- monoclinic (P21/c) Hf0.5Zr0.5O2 with Be on 3.12% of the cation sites and compensating vacancies on 1.56% of the O sites, clamped to the polar phase's (001) plane at -2% biaxial strain, in its own lowest orientation, one quasi-random Zr16Hf15BeO63 cell: LDA (remark: not checked against measurements) ΔE vs. polar Pca21 film -36.5 meV per formula unit
- Ca-doped antipolar orthorhombic Pbca HfO<sub>2</sub> with 6.25% Ca on the cation sites and 3.12% charge-compensating O vacancies on the O sites, in-plane cell vectors of the polar phase's (111) plane scaled by 0% biaxial strain, own orientation of lowest energy, one special quasi-random Hf<sub>30</sub>Ca<sub>2</sub>O<sub>62</sub> cell: LDA (remark: not checked against measurements) ΔE vs. polar Pca21 film -18.4 meV per formula unit
- antipolar orthorhombic (Pbca) Hf0.5Zr0.5O2 with Sr on 3.12% of the cation sites and compensating vacancies on 1.56% of the O sites, clamped to the polar phase's (111) plane at 0% biaxial strain, in its own lowest orientation, one quasi-random Zr16Hf15SrO63 cell: r2SCAN (remark: not checked against measurements) ΔE vs. polar Pca21 film -12.6 meV per formula unit
- antipolar orthorhombic (Pbca) Hf0.5Zr0.5O2, clamped to the polar phase's (101) plane at 0% biaxial strain, in its own lowest orientation, one quasi-random Hf16Zr16O64 cell: LDA (remark: not checked against measurements) ΔE vs. polar Pca21 film -14.8 meV per formula unit